Simulation summary

compound	space group	functional	directionally averaged hole effective mass (harmonic mean) [m₀]
AlGa2N3	Cmc21, no. 36	DFT (LDA)	0.541